1. Hf3Ti2Nb5O15N5 in P21: HSE06 calculated band gap 3.6 eV
2. B-V2O5 in C2/c: r2SCANh formation energy -2.4 eV per atom; vs measured: V2O5 (Pmmn): formation enthalpy = -373 kcal/mol (298 K)
3. Mg3WON3 in Pm-3m: r2SCAN density 6.88 g/cm³, energy above competing phases 159 meV/atom, cohesive energy 5.18 eV/atom, states at Fermi level 0.13 per eV per atom
4. CaZn2As2 in P-3m1: HSE06 calculated band gap 1.3 eV
5. BaSr2Hf6N9 in P-31m, wavelength: 633, thickness: 10: PBEsol contrast of the reflectance between polarisations at 633 nm 7 points, mean absorption of a small sphere in water from 400 to 700 nm 8.3 μm² per μm³, mean absorption of a small sphere in water from 700 to 1350 nm 28.5 μm² per μm³, mean ε2 of the transitions between bands from 800 to 2500 nm 1.8
6. Al2N3H3 in Cmc21: r2SCAN hydrostatic piezoelectric coefficient 3.2 pC/N, least principal strain coefficient in a field along the polar axis -1.2 pC/N, largest piezoelectric shear coefficient 3.4 pC/N, largest coupling of a shear thickness vibration 1.2 %
7. ScMo2 in P63/mmc: r2SCAN magnetic moment 0.0 μB per atom
8. NaCaNi2H6 in Fm-3m: r2SCAN volume 8 Å³ per atom
9. cubic perovskite CsCdBr3, temperature: 600, bands: hse06, doping: 21: Boltzmann transport at a constant relaxation time (r2SCAN's bands fitted to HSE06's, with spin-orbit coupling) peak power factor with electrons at 600 K for 10 fs 5.0 μW/(cm K²), peak power factor with electrons at 600 K for 10 fs along the best axis 5.0 μW/(cm K²), ratio of the best axis's peak power factor with electrons at 600 K to the worst axis's at that doping 1.0, Seebeck coefficient with 10²¹ holes per cm³ at 600 K from the bands alone 159 μV/K, conductivity mass with 10²¹ holes per cm³ at 600 K 1.43 mₑ, complexity factor with 10²¹ holes per cm³ at 600 K 3.6
10. InWO4 in Pnma, element: In: r2SCAN mean screening shift of In 3d5/2 1.96 eV
11. ZrNbAl6 in Fm-3m, spin-orbit: if heavy: anisotropic Eliashberg theory in r2SCAN superconducting temperature by anisotropic Eliashberg theory in r2SCAN, with any correction for spin-orbit coupling 3.6 K
12. Ag3Sn2Ge3P6 in I-43m, temperature: 900, bands: hse06, carriers: electrons, doping: 19: strained cells' stresses (r2SCAN+rVV10) longitudinal modulus, as AMSET was given it 125 GPa
13. Co2Pt3O8 in P4332: r2SCAN largest atomic moment 2.34 μB, magnetisation 0.00 T, lead of parallel spins over the best other order -12 meV per magnetic atom
14. La4Cu3MoO12 in P21/m, temperature: 300: Boltzmann equation in PET-OMat, on a structure that the potential relaxed and DFT didn't mean lattice thermal conductivity at 300 K by the Boltzmann equation in a learned potential 1.95 W/(m K), lattice thermal conductivity in its best direction at 300 K by the Boltzmann equation in a learned potential 2.29 W/(m K), lattice thermal conductivity in its worst direction at 300 K by the Boltzmann equation in a learned potential 1.67 W/(m K), ratio of the best direction's lattice thermal conductivity to the worst's at 300 K by the Boltzmann equation in a learned potential 1.37, mean lattice thermal conductivity with one isotope of each element at 300 K by the Boltzmann equation in a learned potential 1.96 W/(m K), mean width of the phonons, as a share of their frequency, at 300 K by the Boltzmann equation in a learned potential 3.69 %
15. AgAuSiSe3 in Cc: r2SCAN+rVV10 density 6.66 g/cm³, energy above competing phases 31 meV/atom, cohesive energy 3.60 eV/atom
16. CsIO3 in R3m, (11-20) surface: r2SCAN+rVV10 surface energy 0.4 J/m²